DFT results

Formula & Method & Remark & Work of separation [J/m²] \\
\hline
cubic La(111) on monoclinic Sc2Si2O7(110) & r²SCAN+rVV10 & this method failed a lab check: work of separation & 1.33 \\
face-centered cubic Pt(110) on monoclinic VS4(11-1) & r²SCAN+rVV10 & this method failed a lab check: work of separation & 1.89 \\